Computed values

hydroxylated monoclinic HfO2(001), with 7.6 bridging OH per nm², band of the skeletal bend at Si bonded to three C and O (mixed with the rock of CH3 bonded to Si; one mode per cell) at the reacting site after the step O-H* + SiMe3(NMe2) → O-SiMe3* + HNMe2, 1.1 nm² cell by rev-vdW-DF2 (remark: such values missed their lab check in r2SCAN+rVV10; the product may have lower forms; less sure, as it couples to atoms that were held) -> harmonic vibrational wavenumber ν̃ 301 cm⁻¹
Si(100)-(2×1):H,OH (one of each per dimer, OH at the same end of every dimer in a row), band of the O-H stretch of OH bonded to Si (one mode per cell) at the reacting site before the step O-H* + O-MoO2Cl* → (O)2MoO2* + HCl (earlier: MoO2Cl2 binds at O-H and loses Cl as HCl), 1.2 nm² cell by r²SCAN+rVV10 -> harmonic vibrational wavenumber ν̃ 3789 cm⁻¹, 0→1 transition wavenumber (Morse oscillator estimate) 3600 cm⁻¹, harmonic band position after H → D exchange 2759 cm⁻¹
a-SiO₂ terminated by OH at an areal density of 4.1 nm⁻², band of the rock of CH3 bonded to Si (mixed with the antisymmetric Si-C stretch of CH3 bonded to Si; the 3rd highest in wavenumber of 3 such; one mode per cell) at the reacting site after the step O-H* + SiMe3(OMe) → O-SiMe2(OMe)* + CH4, 1.5 nm² cell by r²SCAN+rVV10 (remark: such values missed their lab check in r2SCAN+rVV10; one small patch, and a learned potential made the glass; the product may have lower forms) -> harmonic vibrational wavenumber ν̃ 693 cm⁻¹, harmonic band position after H → D exchange 554 cm⁻¹
(0001)-oriented β-Si₃N₄ with 6.0 NH₂ and 6.0 NH surface species per nm², band of the antisymmetric N-C stretch of CH3 bonded to N (mixed with the rock of CH3 bonded to N; 2 modes per cell) at the reacting site after the step N-H* + HfCp(NMe2)3 → N-Hf(C5H5)(NMe2)2* + HNMe2, 1.5 nm² cell by rev-vdW-DF2 (remark: such values missed their lab check in r2SCAN+rVV10; the product may have lower forms) -> intensity-weighted mean harmonic frequency 1130 cm⁻¹
a-InGaZnO₄ terminated by OH at an areal density of 6.9 nm⁻², band of the twist of SiH2 bonded to N and O (one mode per cell) at the reacting site before the step O-SiH2(NEt2)* + H2O → O-SiH2(OH)* + HNEt2 (earlier: SiH2(NEt2)2 binds at O-H and loses NEt2 as HNEt2), 1.2 nm² cell by rev-vdW-DF2 (remark: such values missed their lab check in r2SCAN+rVV10; one small patch, and a learned potential made the glass) -> harmonic vibrational wavenumber ν̃ 809 cm⁻¹
Ru(0001), with a quarter layer of O in hcp hollows (2×2), band of the antisymmetric deformation of CH3 bonded to N (mixed with the antisymmetric deformation of CH3 bonded to Si; the 2nd highest in wavenumber of 3 such; 2 modes per cell) at the reacting site after the step SiMe3(NMe2) → SiMe3* + NMe2*, 1.0 nm² cell by r²SCAN+rVV10 (remark: such values missed their lab check in r2SCAN+rVV10; the product may have lower forms) -> intensity-weighted mean harmonic frequency 1470 cm⁻¹, harmonic band position after H → D exchange 1063 cm⁻¹